{"compound": "Al3Au8CoTi4", "space_group": "P4/mmm, #123", "system": "P = 8 GPa", "method": "DFT (LDA)", "average DOS within approximately ±0.4 eV of the Fermi level [states/eV per atom]": 0.925, "spin polarisation near the Fermi level [%]": -18.65, "maximum spin magnetic moment on a single atom [Bohr magnetons]": 1.467}
{"compound": "AlN2Ti3", "space_group": "P6_3/mmc, #194", "method": "r2SCAN+rVV10", "average DOS within approximately ±0.4 eV of the Fermi level [states/eV per atom]": 0.436}
{"compound": "S4SeSn3Te", "space_group": "P3m1, #156", "method": "r2SCAN-L", "remark": "doubtful: it includes the strain energy of another functional's geometry", "ΔH_f [eV per atom]": -0.39}
{"compound": "B2 CoTi", "space_group": "Pm-3m, #221", "method": "MGGAC", "average DOS within approximately ±0.2 eV of the Fermi level [states/eV per atom]": 0.606, "average Fermi velocity [10⁵ m/s]": 4.034, "spin polarisation near the Fermi level [%]": 70.28, "maximum spin magnetic moment on a single atom [Bohr magnetons]": 1.445}
{"compound": "Sr2Cu2CoO2Se2", "space_group": "I4/mmm", "method": "DFT (r2SCAN)", "remark": "doubtful: it includes the strain energy of another functional's geometry", "ΔH_f [eV per atom]": -1.50}
{"compound": "Cu9GeIn2", "space_group": "P4/mmm, #123", "system": "+2% biaxial strain parallel to (110), zero out-of-plane strain", "method": "optB88-vdW", "average DOS within approximately ±0.4 eV of the Fermi level [states/eV per atom]": 0.316}
{"compound": "C2Hf4N3W", "space_group": "I4mm, #107", "method": "DFT (PBEsol)", "lowest zone-centre optic mode frequency (negative when imaginary) [cm^-1]": 82.80}
{"compound": "Nb2Re2S7Te", "space_group": "Pm, #6", "method": "rev-vdW-DF2", "harmonic mean of the directional hole effective masses [m₀]": 1.110}
{"compound": "CuCoRhF6", "space_group": "P312", "method": "DFT (r2SCAN)", "total magnetic moment per atom [Bohr magnetons per atom]": 0.33}
{"compound": "Ge4In3O14Y", "space_group": "R-3m, #166", "method": "B3PW91", "calculated minimum direct band gap [eV]": 3.813}
{"compound": "C6H18AlCl3N2", "space_group": "Pnma, #62", "system": "uniaxially strained by +2% along [100], zero transverse strain", "method": "B1WC", "calculated E_g [eV]": 7.28}
{"compound": "Au2MgZn6", "space_group": "C2/m, #12", "method": "SevenNet-0 (machine-learned potential)", "average volume per atom [Å³ per atom]": 16.7}
{"compound": "UCoSn5", "space_group": "P4/mmm", "method": "hybrid DFT (HSE06)", "total magnetic moment per atom [Bohr magnetons per atom]": 0.51}
{"compound": "GeSiSn2", "space_group": "P-6m2, #187", "method": "hybrid DFT (HSE06)", "calculated E_g [eV]": 0.43}
{"compound": "GeHgSr2", "space_group": "P4/mmm, #123", "system": "ordered P4/mmm structure with 33% unlike-atom pairs", "method": "PBEsol+D3", "remark": "doubtful: it includes the strain energy of another functional's geometry", "energy relative to the Fm-3m ordering [meV per atom]": 90.42}
{"compound": "Nb2O11SrTa2", "space_group": "Cm, #8", "method": "hybrid DFT (HSE06)", "calculated minimum direct band gap [eV]": 4.780}